Calculated properties

* CoNi2Ga3 (P4/mmm): AM05 theoretical band gap 0.00 eV
* Li2BaSe2 (I4/mmm): DD-r2SCANH theoretical band gap 3.08 eV
* orthorhombic CuInSSe (I212121, #24): vdW-DF3-opt2 lowest optical phonon at the zone centre (negative if imaginary) 56.32 cm⁻¹
* NbAuAl (Cmcm): BEEF-vdW density of states within about 0.4 eV of the Fermi level 0.775 states/eV per atom